First-principles data

hexagonal CaZnOS (calcium zinc oxysulfide) (space group P6_3mc) (+1.5% strain along the [11-20] axis, no transverse cell relaxation) was studied in r2SCAN+D3(BJ), where its lowest optical phonon frequency at Γ (imaginary shown as negative) equals 69.85 cm-1, its average high-frequency dielectric constant equals 4.447 and its long-wavelength index of refraction (isotropic average) equals 2.109.